r²SCAN+rVV10 predicts that a shorted capacitor of polar (Pca21) HfO2 (001) between O-ended RuO2(100) electrodes (8 cation planes thick, rutile RuO2 strained to fit the film, abrupt single-domain model, polarization counted from cubic fluorite, polarized from bottom to top, with one O moved from the film's outermost layer into the electrode at the top interface, one per 79 Å², neutral cell, planes counted from the interface that the polarization points away from) (remark: not checked against measurements; an electrode reconstructed) has a ΔE_band relative to EF at cation plane no. 7 (defective − defect-free) of -0.32 eV and a ΔE_band relative to EF at cation plane no. 8 (defective − defect-free) of -0.37 eV.